L12 Pt₃Sn was studied in r²SCAN, where its a equals 4.030 angstrom, its D_calc equals 17.86 g cm⁻³, its average nearest-neighbor distance equals 2.849 angstrom and its Sn–neighbour distance averaged over the 12 closest atoms equals 2.849 angstrom. In experiments on it, a = 3.99 Å (cP4).
Within PBEsol, LaFe₄Al₈ in C2/m is found to have an a of 10.07 angstrom, a unit cell dimension b of 8.752 angstrom and a lattice constant c of 4.992 angstrom.
GaAl₂As₂Sb in P1 was studied in r²SCAN, where its a equals 4.129 angstrom, its unit cell dimension b equals 7.151 angstrom and its lattice constant c equals 10.93 angstrom.
Fe2Co5Si in Pbam was studied in r²SCAN, where its a equals 4.818 angstrom, its unit cell dimension b equals 9.435 angstrom and its lattice constant c equals 3.867 angstrom.